Computed values

1. Au5Zn2Al2 (space group C2/m): BLYP electronic density of states near the Fermi level (within about 0.2 eV) 0.249 states/eV per atom
2. IrNi₄ (space group I4/m, no. 87): GGA-PBEsol electronic density of states near the Fermi level (within about 0.2 eV) 1.725 states/eV per atom, degree of spin polarisation around E_F 0.16 %, shear modulus (VRH average) 112.2 GPa, E_VRH 293.1 GPa, elastic stiffness coefficient c11 371.6 GPa, elastic stiffness coefficient c12 185.3 GPa